First-principles data

crystal & symmetry & functional & remark & result \\
\hline
Nb$_{3}$W$_{4}$Cr & P4/mmm, no. 123 & DFT (r2SCAN) & - & ρλ along the worst axis 12.1 ×10⁻¹⁶ Ω m² \\
Zr$_{2}$TiAl$_{3}$ & P6$_{3}$/mmc, no. 194 & DFT (r2SCAN) & - & density of states at the Fermi level 0.80 per eV per atom \\
Li$_{7}$UO$_{6}$ & R3, no. 146 & r2SCAN+U shifted to the HSE06 gap & - & photon energy hν at the 1 per micron onset of direct absorption 5.68 eV; computed optical absorption onset relative to E$_{g}$ 1.65 eV; photon energy hν at the 10 per micron onset of direct absorption 5.95 eV; linear absorption coefficient (direct transitions, 589 nm) 0.00 per μm; ideal solar conversion efficiency of a 0.5 micron thick PV cell without phonon-assisted absorption 0.0 % \\
La$_{5}$IrAu$_{2}$ & Pbam, no. 55 & DFT (r2SCAN) & - & abs. cross section per particle volume (small sphere in water, 400–700 nm) 27 μm²/μm³; abs. cross section per particle volume (small sphere in water, 700–1350 nm) 5.2 μm²/μm³ \\
Ca$_{2}$TiO$_{4}$ & I4/mmm, no. 139 & GW (G₀W₀@r2SCAN) & - & computed band gap 4.03 eV \\
BaYCuTe$_{3}$ & P2$_{1}$/m, no. 11 & r2SCAN+rVV10 & - & hole effective mass along b 0.31 m_0; hole eff. mass (14° from [101]) 1.9 m_0; hole eff. mass (12° from [10−1]) 9.6 m_0 \\
ScC & Pnma & DFT (r2SCAN) & metallic, and in good metals electrons carry most of the heat & K/G 1.58; longitudinal sound velocity v$_{L}$ 8.85 km s⁻¹; shear wave velocity 5.19 km s⁻¹; Debye sound velocity v$_{D}$ 5.75 km s⁻¹; Debye temperature T$_{D}$ 740 K; glass limit of κ$_{lat}$ 2.0 W/m·K \\
C$_{12}$H$_{12}$Cl$_{4}$CuN$_{2}$ & P-1, no. 2 & r2SCAN+rVV10 & - & number of electrons in occupied 2p states per C atom 2.6; barycentre of the filled part of the C 2p band referenced to the valence band edge E$_{v}$ -5.46 eV; number of electrons in occupied 3p states per Cl atom 5.6; barycentre of the filled part of the Cl 3p band referenced to the valence band edge E$_{v}$ -1.81 eV \\
C$_{10}$H$_{8}$Cl$_{2}$Fe & C2/c, no. 15 & r2SCAN+rVV10 & - & C$_{11}$ 26.4 GPa; C$_{12}$ 5.9 GPa; C$_{13}$ 9.5 GPa; C$_{22}$ 37.8 GPa; C$_{23}$ 4.2 GPa; C$_{33}$ 24.7 GPa \\
Bi$_{2}$SF$_{4}$ & P4$_{2}$/mnm, no. 136 & r2SCAN shifted to the HSE06 gap & - & computed optical absorption onset relative to E$_{g}$ 0.14 eV; photon energy hν at the 10 per micron onset of direct absorption 3.06 eV; linear absorption coefficient (direct transitions, 589 nm) 0.00 per μm; ideal solar conversion efficiency of a 0.5 micron thick PV cell without phonon-assisted absorption 10.6 % \\
SrMgCu2Si2 & P-3m1 & DFT (r2SCAN) & - & R at λ = 450 nm 44 %; R at λ = 550 nm 37 %; R at λ = 633 nm 30 %; R at λ = 650 nm 30 % \\
Mg$_{2}$VAu$_{8}$ & C2/m, no. 12 & DFT (r2SCAN) & - & minimum magnesium–gold bond distance d$_{min}$ 2.81 Å; minimum vanadium–gold bond distance d$_{min}$ 2.83 Å; closest Au–Au contact distance 2.84 Å \\
Sr$_{2}$IrSn$_{6}$ & Amm2, no. 38 & DFT (r2SCAN) & - & DOS at E$_{F}$ with SOC 0.48 per eV per atom \\
In2O(PO4) & P-1 & DFT (r2SCAN) & - & G 51.9 GPa; Young modulus 133 GPa; Poisson's ratio 0.28; ρ 5.64 g cm⁻³; bulk modulus under hydrostatic loading 94.4 GPa; universal elastic anisotropy index 0.67 \\
AsP & R-3m, no. 166 & r2SCAN+rVV10 & - & ρλ along the worst axis 111 ×10⁻¹⁶ Ω m² \\
Yb$_{3}$Co$_{4}$Ge$_{13}$ & Pm-3n, no. 223 & DFT (r2SCAN) & - & density of states at the Fermi level 0.60 per eV per atom \\
Ti$_{5}$Te$_{8}$ & C2/m, no. 12 & r2SCAN+rVV10 & - & maximum sphere-projected spin moment 0.68 μ_B \\
Bi$_{2}$(SeO$_{3}$)$_{3}$ (bismuth selenite) & P2$_{1}$/c, no. 14 & DFT (r2SCAN) & - & electron effective mass 1.80 m_0 \\
SrNi6In6 & Immm & DFT (r2SCAN) & - & bare Drude plasma energy 3.61 eV; smallest principal Drude plasma energy ħω_p 2.59 eV; ħω of the lowest plasmon 12.54 eV; LSPR quality factor −ε′/ε″ (λ = 633 nm) 0.33; fraction of incident sunlight absorbed by an opaque specimen 38 %; daylight transmittance of a 10 nm film 33 % \\
MgHfIrAl & F-43m, no. 216 & r2SCAN shifted to the HSE06 gap & - & refractive index in the long-wavelength limit 3.96; high-frequency dielectric constant 15.7; optical constant n at 589 nm 5.09; photon energy hν at the 1 per micron onset of direct absorption 2.06 eV; computed optical absorption onset relative to E$_{g}$ 0.54 eV; photon energy hν at the 10 per micron onset of direct absorption 2.33 eV \\
Sr$_{2}$SnN$_{2}$ & Cmce, no. 64 & DFT (r2SCAN) & - & electric field gradient V$_{zz}$ at Sn 22.2 ×10²¹ V/m²; Sn quadrupolar asymmetry parameter η$_{Q}$ 0.27 \\
Nb$_{9}$Ni$_{4}$Ge & I4/mcm, no. 140 & DFT (r2SCAN) & - & Bader volume averaged over Nb sites 15.8 Å3; Bader volume averaged over Ni sites 14.4 Å3; Bader volume averaged over Ge sites 17.4 Å3 \\
ZnGa4Sn & C2/m & DFT (r2SCAN) & - & density of states at the Fermi level 0.37 per eV per atom \\
LiNiU2S5 & Cmc21 & DFT (r2SCAN) & - & Ni 3d PDOS at E$_{F}$ (states/eV/Ni atom) 0.66; U 6d PDOS at E$_{F}$ (states/eV/U atom) 0.072; U 5f PDOS at E$_{F}$ (states/eV/U atom) 1.12; S 3p PDOS at E$_{F}$ (states/eV/S atom) 0.090 \\
FeSeO4·H2O & C2/c & hybrid DFT (HSE06) & - & largest unsigned sphere-projected magnetic moment among iron sites 3.47 μ_B \\
MgCoAl$_{4}$ & Pmma, no. 51 & DFT (r2SCAN) & - & imaginary part of the interband dielectric function at 0.5 eV 33; imaginary part of the interband dielectric function at 0.75 eV 40; imaginary part of the interband dielectric function at 1 eV 34; imaginary part of the interband dielectric function at 1.25 eV 30; imaginary part of the interband dielectric function at 1.5 eV 28; imaginary part of the interband dielectric function at 2 eV 33 \\
C$_{9}$H$_{12}$ClN$_{3}$O$_{3}$Zn & P-1, no. 2 & r2SCAN+rVV10 & - & effective electron mass at 16° to the c direction 1.9 m_0; effective electron mass at 25° to the b* axis 4.2 m_0; effective electron mass at 8° to the a* axis 26 m_0 \\
CuSb(PO$_{4}$)$_{2}$ & P2$_{1}$/m, no. 11 & DFT (r2SCAN) & - & bulk modulus B$_{0}$ 40 GPa \\
TaNb$_{14}$Rh & Cmmm, no. 65 & DFT (r2SCAN) & - & plasma energy ħω_p 5.82 eV; v$_{F}$,rms 4.44 ×10⁵ m/s; resistivity–mean free path product (ρλ) 7.02 ×10⁻¹⁶ Ω m²; lowest Drude plasma frequency 4.98 eV; max. plasma freq. 6.84 eV; product of resistivity and electron mean free path along the most favourable axis 5.10 ×10⁻¹⁶ Ω m² \\
HfTi$_{2}$Rh & P4/mmm, no. 123 & DFT (r2SCAN) & - & magnitude of e²qQ/h at the Ti site 3.05 MHz; highest Ti NQR frequency 0.653 MHz; electric field gradient V$_{zz}$ at Rh -2.34 ×10²¹ V/m²; Rh quadrupolar asymmetry parameter η$_{Q}$ 0.00 \\
Li4Cu3AcF12 & Im-3 & r2SCAN+U & - & average partial charge on lithium by Bader partitioning 0.91 e; average partial charge on copper by Bader partitioning 1.22 e; average partial charge on actinium by Bader partitioning 2.47 e; average partial charge on fluorine by Bader partitioning -0.81 e \\
HfRhIrSn & I-4m2, no. 119 & DFT (r2SCAN) & - & Re(ε) at 633 nm 9.3; imaginary part of the dielectric function at 633 nm 19 \\